Computed values

α-cristobalite SiO2(101) with 4.9 single silanols per nm², band of the bend of OH bonded to In and Si (one mode per cell) at the reacting site after the step In-O-H* + HfCl4 → In-O-HfCl3* + HCl (earlier: InMe3 binds at O-H and loses Me as CH4, then H2O replaces the grafted group's Me with OH, releasing CH4 (twice)), 1.6 nm² cell | r²SCAN+rVV10 (remark: not checked against measurements; the product may have lower forms) | infrared intensity per cell for polarization perpendicular to the surface: 33 km/mol